DFT results

- a-InGaZnO4 at a low density of 5.53 g/cm³, O atom (neighbours Ga at 1.82 Å (which has 4 O), Ga at 1.89 Å (5 O), Zn at 2.01 Å (5 O)), defect-free, quenched sample 6, 1 eV broadening, energy scale calibrated to ZnO's measured peak: r2SCAN with a full core hole (remark: such values missed their lab check; a learned potential made the glass) onset of the O K-edge absorption (where the cross-section reaches 0.25 Mb) 532.40 eV, centroid of the O K-edge absorption (over 528 to 548 eV) 538.72 eV, peak energy of the O K-edge absorption (the only peak) 535.3 eV
- amorphous In-Ga oxide (In:Ga = 1:1), O atom (neighbours Ga at 1.81 Å (which has 4 O), In at 2.07 Å (6 O), In at 2.17 Å (5 O)), defect-free, quenched sample 5, 1 eV broadening, energy scale calibrated to ZnO's measured peak: LAK with a full core hole on r2SCAN geometries (remark: such values missed their lab check; a learned potential made the glass) onset of the O K-edge absorption (where the cross-section reaches 0.25 Mb) 531.91 eV, centroid of the O K-edge absorption (over 528 to 548 eV) 538.56 eV, peak energy of the O K-edge absorption (1st of 4 peaks) 533.3 eV, peak energy of the O K-edge absorption (2nd of 4 peaks) 535.0 eV, peak energy of the O K-edge absorption (3rd of 4 peaks) 538.9 eV, peak energy of the O K-edge absorption (4th of 4 peaks) 541.8 eV
- amorphous In-Ga-Zn oxide (In:Ga:Zn = 2:3:1), O atom (neighbours Ga at 1.92 Å (which has 5 O), Ga at 1.94 Å (5 O), Zn at 2.03 Å (4 O), In at 2.43 Å (6 O)), defect-free, quenched sample 1, 1 eV broadening, energy scale calibrated to ZnO's measured peak: r2SCAN with a full core hole (remark: such values missed their lab check; a learned potential made the glass) onset of the O K-edge absorption (where the cross-section reaches 0.25 Mb) 532.35 eV, centroid of the O K-edge absorption (over 528 to 548 eV) 538.80 eV, peak energy of the O K-edge absorption (1st of 4 peaks) 534.1 eV, peak energy of the O K-edge absorption (2nd of 4 peaks) 538.4 eV, peak energy of the O K-edge absorption (3rd of 4 peaks) 541.4 eV, peak energy of the O K-edge absorption (4th of 4 peaks) 544.7 eV
- amorphous ternary oxide containing indium and gallium in a mole ratio of 2 to 1, O atom (neighbours In at 2.08 Å (which has 5 O), In at 2.15 Å (5 O), In at 2.24 Å (6 O)), defect-free, quenched sample 4, 1 eV broadening, energy scale calibrated to ZnO's measured peak: r2SCAN with a full core hole (remark: such values missed their lab check; a learned potential made the glass) onset of the O K-edge absorption (where the cross-section reaches 0.25 Mb) 530.50 eV, centroid of the O K-edge absorption (over 528 to 548 eV) 537.84 eV, peak energy of the O K-edge absorption (1st of 3 peaks) 532.0 eV, peak energy of the O K-edge absorption (2nd of 3 peaks) 536.2 eV, peak energy of the O K-edge absorption (3rd of 3 peaks) 537.6 eV
- amorphous In-Ga-Zn-O (In:Ga:Zn = 3:2:1), O atom (neighbours Ga at 2.02 Å (which has 5 O), In at 2.09 Å (5 O), In at 2.12 Å (4 O), In at 2.35 Å (6 O)), defect-free, quenched sample 5, 1 eV broadening, energy scale calibrated to ZnO's measured peak: r2SCAN with half a core hole (remark: such values missed their lab check; a learned potential made the glass) onset of the O K-edge absorption (where the cross-section reaches 0.25 Mb) 531.74 eV, centroid of the O K-edge absorption (over 528 to 548 eV) 538.58 eV, peak energy of the O K-edge absorption (1st of 4 peaks) 533.1 eV, peak energy of the O K-edge absorption (2nd of 4 peaks) 535.9 eV, peak energy of the O K-edge absorption (3rd of 4 peaks) 537.4 eV, peak energy of the O K-edge absorption (4th of 4 peaks) 539.8 eV
- In2O3 in the amorphous phase, O atom (neighbours In at 2.09 Å (which has 4 O), In at 2.22 Å (6 O), In at 2.24 Å (6 O), In at 2.45 Å (6 O)), defect-free, quenched sample 7, 1 eV broadening, energy scale calibrated to ZnO's measured peak: r2SCAN with half a core hole (remark: such values missed their lab check; a learned potential made the glass) onset of the O K-edge absorption (where the cross-section reaches 0.25 Mb) 531.26 eV, centroid of the O K-edge absorption (over 528 to 548 eV) 537.97 eV, peak energy of the O K-edge absorption (1st of 2 peaks) 534.0 eV, peak energy of the O K-edge absorption (2nd of 2 peaks) 538.1 eV
- amorphous In-Ga-Zn-O (In:Ga:Zn = 2:1:3), O atom (neighbours Ga at 1.85 Å (which has 4 O), In at 2.22 Å (5 O), In at 2.34 Å (6 O)), defect-free, quenched sample 1, 1 eV broadening, energy scale calibrated to ZnO's measured peak: r2SCAN with a full core hole (remark: such values missed their lab check; a learned potential made the glass) onset of the O K-edge absorption (where the cross-section reaches 0.25 Mb) 531.28 eV, centroid of the O K-edge absorption (over 528 to 548 eV) 538.17 eV, peak energy of the O K-edge absorption (1st of 4 peaks) 532.7 eV, peak energy of the O K-edge absorption (2nd of 4 peaks) 537.2 eV, peak energy of the O K-edge absorption (3rd of 4 peaks) 538.7 eV, peak energy of the O K-edge absorption (4th of 4 peaks) 544.5 eV
- amorphous ternary oxide containing gallium and zinc in a mole ratio of 2 to 1, O atom (neighbours Ga at 1.84 Å (which has 5 O), Ga at 1.85 Å (4 O), Ga at 1.86 Å (4 O)), defect-free, quenched sample 3, 1 eV broadening, energy scale calibrated to ZnO's measured peak: r2SCAN with a full core hole (remark: such values missed their lab check; a learned potential made the glass) onset of the O K-edge absorption (where the cross-section reaches 0.25 Mb) 533.66 eV, centroid of the O K-edge absorption (over 528 to 548 eV) 538.84 eV, peak energy of the O K-edge absorption (1st of 3 peaks) 536.7 eV, peak energy of the O K-edge absorption (2nd of 3 peaks) 539.0 eV, peak energy of the O K-edge absorption (3rd of 3 peaks) 544.7 eV
- amorphous ternary oxide containing gallium and zinc in a mole ratio of 5 to 1, O atom (neighbours Ga at 1.82 Å (which has 4 O), Ga at 1.84 Å (4 O), Zn at 2.00 Å (3 O)), defect-free, quenched sample 6, 1 eV broadening, energy scale calibrated to ZnO's measured peak: r2SCAN with half a core hole (remark: such values missed their lab check; a learned potential made the glass) onset of the O K-edge absorption (where the cross-section reaches 0.25 Mb) 533.10 eV, centroid of the O K-edge absorption (over 528 to 548 eV) 539.11 eV, peak energy of the O K-edge absorption (1st of 4 peaks) 534.8 eV, peak energy of the O K-edge absorption (2nd of 4 peaks) 538.2 eV, peak energy of the O K-edge absorption (3rd of 4 peaks) 542.0 eV, peak energy of the O K-edge absorption (4th of 4 peaks) 544.9 eV
- amorphous ternary oxide containing gallium and zinc in a mole ratio of 1 to 2, O atom (neighbours Zn at 1.91 Å (which has 4 O), Ga at 1.95 Å (5 O), Zn at 2.01 Å (4 O), Zn at 2.02 Å (5 O)), defect-free, quenched sample 4, 1 eV broadening, energy scale calibrated to ZnO's measured peak: r2SCAN with a full core hole (remark: such values missed their lab check; a learned potential made the glass) onset of the O K-edge absorption (where the cross-section reaches 0.25 Mb) 532.59 eV, centroid of the O K-edge absorption (over 528 to 548 eV) 539.05 eV, peak energy of the O K-edge absorption (1st of 3 peaks) 534.6 eV, peak energy of the O K-edge absorption (2nd of 3 peaks) 538.3 eV, peak energy of the O K-edge absorption (3rd of 3 peaks) 541.1 eV
- amorphous In-Ga-Zn-O (In:Ga:Zn = 3:1:1), O atom (neighbours Ga at 1.85 Å (which has 4 O), Ga at 1.88 Å (5 O), Ga at 1.99 Å (5 O)), defect-free, quenched sample 7, 1 eV broadening, energy scale calibrated to ZnO's measured peak: r2SCAN with a full core hole (remark: such values missed their lab check; a learned potential made the glass) onset of the O K-edge absorption (where the cross-section reaches 0.25 Mb) 532.43 eV, centroid of the O K-edge absorption (over 528 to 548 eV) 539.01 eV, peak energy of the O K-edge absorption (1st of 2 peaks) 534.9 eV, peak energy of the O K-edge absorption (2nd of 2 peaks) 541.2 eV
- Ga2O3 in the amorphous phase, O atom (neighbours Ga at 1.81 Å (which has 4 O), Ga at 1.86 Å (5 O), Ga at 2.15 Å (5 O)), defect-free, quenched sample 6, 1 eV broadening, energy scale calibrated to ZnO's measured peak: r2SCAN with half a core hole (remark: such values missed their lab check; a learned potential made the glass) onset of the O K-edge absorption (where the cross-section reaches 0.25 Mb) 532.55 eV, centroid of the O K-edge absorption (over 528 to 548 eV) 539.27 eV, peak energy of the O K-edge absorption (1st of 4 peaks) 534.6 eV, peak energy of the O K-edge absorption (2nd of 4 peaks) 538.1 eV, peak energy of the O K-edge absorption (3rd of 4 peaks) 540.2 eV, peak energy of the O K-edge absorption (4th of 4 peaks) 545.9 eV
- amorphous In-Ga-Zn-O (In:Ga:Zn = 1:2:1), O atom (neighbours Ga at 1.84 Å (which has 5 O), Ga at 1.87 Å (4 O), Zn at 2.33 Å (6 O)), defect-free, quenched sample 7, 1 eV broadening, energy scale calibrated to ZnO's measured peak: LAK with a full core hole on r2SCAN geometries (remark: such values missed their lab check; a learned potential made the glass) onset of the O K-edge absorption (where the cross-section reaches 0.25 Mb) 531.87 eV, centroid of the O K-edge absorption (over 528 to 548 eV) 538.34 eV, peak energy of the O K-edge absorption (1st of 2 peaks) 534.0 eV, peak energy of the O K-edge absorption (2nd of 2 peaks) 536.9 eV
- amorphous ternary oxide containing indium and zinc in a mole ratio of 1 to 1, O atom (neighbours Zn at 1.89 Å (which has 4 O), Zn at 1.96 Å (5 O), In at 2.06 Å (5 O)), defect-free, quenched sample 5, 1 eV broadening, energy scale calibrated to ZnO's measured peak: r2SCAN with a full core hole (remark: such values missed their lab check; a learned potential made the glass) onset of the O K-edge absorption (where the cross-section reaches 0.25 Mb) 531.27 eV, centroid of the O K-edge absorption (over 528 to 548 eV) 538.59 eV, peak energy of the O K-edge absorption (1st of 4 peaks) 533.7 eV, peak energy of the O K-edge absorption (2nd of 4 peaks) 536.4 eV, peak energy of the O K-edge absorption (3rd of 4 peaks) 542.4 eV, peak energy of the O K-edge absorption (4th of 4 peaks) 547.0 eV
- amorphous In-Ga-Zn oxide (In:Ga:Zn = 2:2:1), O atom (of a hydroxyl; neighbours Zn at 2.04 Å (which has 5 O), In at 2.23 Å (6 O), In at 2.38 Å (7 O); H at 0.970 Å; 0.97 Å from the defect) at interstitial H (charge +1; as a hydroxyl; nearest metals In at 2.5 Å, In at 2.7 Å, In at 2.7 Å, In at 2.7 Å and Zn at 2.7 Å), 1 eV broadening, energy scale calibrated to ZnO's measured peak: r2SCAN with a full core hole (remark: such values missed their lab check; a learned potential made the glass; includes a lasting rearrangement of the glass) onset of the O K-edge absorption (where the cross-section reaches 0.25 Mb) 533.48 eV, centroid of the O K-edge absorption (over 528 to 548 eV) 539.50 eV, peak energy of the O K-edge absorption (1st of 2 peaks) 536.7 eV, peak energy of the O K-edge absorption (2nd of 2 peaks) 541.3 eV
- amorphous In-Ga-Zn-O (In:Ga:Zn = 3:1:2), O atom (neighbours Ga at 1.87 Å (which has 4 O), Zn at 1.99 Å (4 O), Zn at 2.14 Å (4 O), Ga at 2.14 Å (5 O)), defect-free, quenched sample 5, 1 eV broadening, energy scale calibrated to ZnO's measured peak: r2SCAN with half a core hole (remark: such values missed their lab check; a learned potential made the glass) onset of the O K-edge absorption (where the cross-section reaches 0.25 Mb) 532.72 eV, centroid of the O K-edge absorption (over 528 to 548 eV) 538.64 eV, peak energy of the O K-edge absorption (1st of 4 peaks) 535.1 eV, peak energy of the O K-edge absorption (2nd of 4 peaks) 537.4 eV, peak energy of the O K-edge absorption (3rd of 4 peaks) 541.9 eV, peak energy of the O K-edge absorption (4th of 4 peaks) 545.8 eV
- amorphous ternary oxide containing gallium and zinc in a mole ratio of 1 to 5, O atom (neighbours Ga at 1.87 Å (which has 5 O), Zn at 1.91 Å (4 O), Zn at 1.96 Å (4 O)), defect-free, quenched sample 1, 1 eV broadening, energy scale calibrated to ZnO's measured peak: LAK with a full core hole on r2SCAN geometries (remark: such values missed their lab check; a learned potential made the glass) onset of the O K-edge absorption (where the cross-section reaches 0.25 Mb) 532.16 eV, centroid of the O K-edge absorption (over 528 to 548 eV) 538.57 eV, peak energy of the O K-edge absorption (1st of 2 peaks) 534.6 eV, peak energy of the O K-edge absorption (2nd of 2 peaks) 545.9 eV
- amorphous In-Ga-Zn oxide (In:Ga:Zn = 4:2:3), mean spectrum of 8 random O atoms, defect-free, quenched sample 5, 1 eV broadening, energy scale calibrated to ZnO's measured peak: LAK with a full core hole on r2SCAN geometries (remark: such values missed their lab check; a learned potential made the glass) onset of the O K-edge absorption (where the cross-section reaches 0.25 Mb) 531.96 eV, centroid of the O K-edge absorption (over 528 to 548 eV) 538.46 eV, peak energy of the O K-edge absorption (1st of 3 peaks) 534.3 eV, peak energy of the O K-edge absorption (2nd of 3 peaks) 535.9 eV, peak energy of the O K-edge absorption (3rd of 3 peaks) 538.7 eV
- amorphous In-Zn oxide (In:Zn = 1:5), O atom (neighbours Zn at 1.95 Å (which has 4 O), Zn at 1.96 Å (4 O), Zn at 1.96 Å (4 O), Zn at 2.01 Å (4 O)), defect-free, quenched sample 4, 1 eV broadening, energy scale calibrated to ZnO's measured peak: r2SCAN with half a core hole (remark: such values missed their lab check; a learned potential made the glass) onset of the O K-edge absorption (where the cross-section reaches 0.25 Mb) 532.03 eV, centroid of the O K-edge absorption (over 528 to 548 eV) 538.87 eV, peak energy of the O K-edge absorption (1st of 4 peaks) 535.9 eV, peak energy of the O K-edge absorption (2nd of 4 peaks) 538.8 eV, peak energy of the O K-edge absorption (3rd of 4 peaks) 542.7 eV, peak energy of the O K-edge absorption (4th of 4 peaks) 546.0 eV
- amorphous ternary oxide containing indium and zinc in a mole ratio of 2 to 1, O atom (neighbours Zn at 2.08 Å (which has 5 O), In at 2.11 Å (6 O), In at 2.11 Å (5 O), In at 2.50 Å (6 O)), defect-free, quenched sample 5, 1 eV broadening, energy scale calibrated to ZnO's measured peak: r2SCAN with half a core hole (remark: such values missed their lab check; a learned potential made the glass) onset of the O K-edge absorption (where the cross-section reaches 0.25 Mb) 531.48 eV, centroid of the O K-edge absorption (over 528 to 548 eV) 538.06 eV, peak energy of the O K-edge absorption (1st of 3 peaks) 533.9 eV, peak energy of the O K-edge absorption (2nd of 3 peaks) 536.8 eV, peak energy of the O K-edge absorption (3rd of 3 peaks) 539.2 eV
- amorphous In-Ga-Zn-O (In:Ga:Zn = 1:1:2), O atom (neighbours Zn at 1.89 Å (which has 4 O), Ga at 1.92 Å (4 O), Ga at 1.95 Å (4 O), Zn at 2.09 Å (4 O)), defect-free, quenched sample 6, 1 eV broadening, energy scale calibrated to ZnO's measured peak: r2SCAN with a full core hole (remark: such values missed their lab check; a learned potential made the glass) onset of the O K-edge absorption (where the cross-section reaches 0.25 Mb) 533.10 eV, centroid of the O K-edge absorption (over 528 to 548 eV) 538.82 eV, peak energy of the O K-edge absorption (1st of 2 peaks) 534.7 eV, peak energy of the O K-edge absorption (2nd of 2 peaks) 537.0 eV
- amorphous In-Ga-Zn-O (In:Ga:Zn = 1:4:1), mean spectrum of 8 random O atoms, defect-free, quenched sample 8, 1 eV broadening, energy scale calibrated to ZnO's measured peak: LAK with a full core hole on r2SCAN geometries (remark: such values missed their lab check; a learned potential made the glass) onset of the O K-edge absorption (where the cross-section reaches 0.25 Mb) 532.57 eV, centroid of the O K-edge absorption (over 528 to 548 eV) 538.72 eV, peak energy of the O K-edge absorption (1st of 2 peaks) 534.7 eV, peak energy of the O K-edge absorption (2nd of 2 peaks) 538.2 eV
- amorphous ternary oxide containing indium and zinc in a mole ratio of 1 to 2, O atom (neighbours Zn at 1.97 Å (which has 4 O), Zn at 2.03 Å (4 O), In at 2.11 Å (5 O), In at 2.31 Å (6 O); 2.23 Å from the defect) at an O vacancy (charge +2; the missing O was bonded to 2 In and 2 Zn; nearest metals Zn at 1.7 Å, In at 2.2 Å, In at 2.3 Å, Zn at 2.9 Å and Zn at 3.2 Å), 1 eV broadening, energy scale calibrated to ZnO's measured peak: r2SCAN with a full core hole (remark: such values missed their lab check; a learned potential made the glass) onset of the O K-edge absorption (where the cross-section reaches 0.25 Mb) 531.77 eV, centroid of the O K-edge absorption (over 528 to 548 eV) 538.29 eV, peak energy of the O K-edge absorption (1st of 4 peaks) 534.1 eV, peak energy of the O K-edge absorption (2nd of 4 peaks) 537.8 eV, peak energy of the O K-edge absorption (3rd of 4 peaks) 542.9 eV, peak energy of the O K-edge absorption (4th of 4 peaks) 546.2 eV
- amorphous ternary oxide containing indium and zinc in a mole ratio of 1 to 3, O atom (neighbours Zn at 1.89 Å (which has 4 O), Zn at 1.93 Å (4 O), Zn at 2.09 Å (4 O), In at 2.11 Å (5 O)), defect-free, quenched sample 6, 1 eV broadening, energy scale calibrated to ZnO's measured peak: r2SCAN with half a core hole (remark: such values missed their lab check; a learned potential made the glass) onset of the O K-edge absorption (where the cross-section reaches 0.25 Mb) 531.76 eV, centroid of the O K-edge absorption (over 528 to 548 eV) 539.19 eV, peak energy of the O K-edge absorption (1st of 4 peaks) 534.5 eV, peak energy of the O K-edge absorption (2nd of 4 peaks) 538.9 eV, peak energy of the O K-edge absorption (3rd of 4 peaks) 543.0 eV, peak energy of the O K-edge absorption (4th of 4 peaks) 545.7 eV
- amorphous In-Ga oxide (In:Ga = 1:2), O atom (neighbours Ga at 1.97 Å (which has 5 O), In at 2.15 Å (5 O), Ga at 2.15 Å (6 O), In at 2.28 Å (6 O)), defect-free, quenched sample 1, 1 eV broadening, energy scale calibrated to ZnO's measured peak: r2SCAN with a full core hole (remark: such values missed their lab check; a learned potential made the glass) onset of the O K-edge absorption (where the cross-section reaches 0.25 Mb) 532.20 eV, centroid of the O K-edge absorption (over 528 to 548 eV) 538.13 eV, peak energy of the O K-edge absorption (1st of 4 peaks) 534.0 eV, peak energy of the O K-edge absorption (2nd of 4 peaks) 535.5 eV, peak energy of the O K-edge absorption (3rd of 4 peaks) 539.4 eV, peak energy of the O K-edge absorption (4th of 4 peaks) 542.4 eV
- amorphous ternary oxide containing indium and gallium in a mole ratio of 1 to 5, O atom (neighbours Ga at 1.84 Å (which has 4 O), Ga at 1.90 Å (5 O), Ga at 1.98 Å (6 O)), defect-free, quenched sample 1, 1 eV broadening, energy scale calibrated to ZnO's measured peak: r2SCAN with half a core hole (remark: such values missed their lab check; a learned potential made the glass) onset of the O K-edge absorption (where the cross-section reaches 0.25 Mb) 532.61 eV, centroid of the O K-edge absorption (over 528 to 548 eV) 539.60 eV, peak energy of the O K-edge absorption (1st of 3 peaks) 535.2 eV, peak energy of the O K-edge absorption (2nd of 3 peaks) 539.5 eV, peak energy of the O K-edge absorption (3rd of 3 peaks) 541.8 eV
- amorphous In-Ga oxide (In:Ga = 3:1), O atom (neighbours Ga at 1.86 Å (which has 5 O), Ga at 1.92 Å (5 O), In at 2.24 Å (5 O)), defect-free, quenched sample 6, 1 eV broadening, energy scale calibrated to ZnO's measured peak: r2SCAN with a full core hole (remark: such values missed their lab check; a learned potential made the glass) onset of the O K-edge absorption (where the cross-section reaches 0.25 Mb) 532.21 eV, centroid of the O K-edge absorption (over 528 to 548 eV) 538.89 eV, peak energy of the O K-edge absorption (1st of 3 peaks) 534.8 eV, peak energy of the O K-edge absorption (2nd of 3 peaks) 538.7 eV, peak energy of the O K-edge absorption (3rd of 3 peaks) 542.6 eV
- amorphous Ga-Zn oxide (Ga:Zn = 1:1), O atom (neighbours Zn at 1.98 Å (which has 4 O), Zn at 1.98 Å (4 O), Zn at 2.01 Å (4 O), Zn at 2.03 Å (4 O); 2.69 Å from the defect) at an O vacancy (charge +2; the missing O was bonded to 1 Ga and 2 Zn; nearest metals Zn at 1.9 Å, Ga at 2.4 Å, Zn at 2.4 Å, Ga at 2.7 Å and Zn at 2.8 Å), 1 eV broadening, energy scale calibrated to ZnO's measured peak: r2SCAN with a full core hole (remark: such values missed their lab check; a learned potential made the glass) onset of the O K-edge absorption (where the cross-section reaches 0.25 Mb) 532.11 eV, centroid of the O K-edge absorption (over 528 to 548 eV) 538.51 eV, peak energy of the O K-edge absorption (1st of 3 peaks) 533.9 eV, peak energy of the O K-edge absorption (2nd of 3 peaks) 538.9 eV, peak energy of the O K-edge absorption (3rd of 3 peaks) 543.6 eV